{"compound": "aqueous-phase [Ba(C2H4NO2)(OH)(H2O)6]", "system": "distorted dodecahedral, singlet, ligand bound by 1 carboxyl O; ligand, in any protonation state: glycinate", "method": "ωB97M-V/SMD//B3LYP-D4 with no outer waters", "Ba-O(carboxyl) bond order (Wiberg)": 0.05, "WBI of the Ba–O(hydroxide) bond": 0.06, "WBI_max(Ba–OH₂)": 0.05}